First-principles data

MACE-MPA-0 (machine-learned potential) run on CuCo (Cmmm, orthorhombic), under 2 GPa pressure finished: ΔH relative to P3m1 = 126.3 meV per atom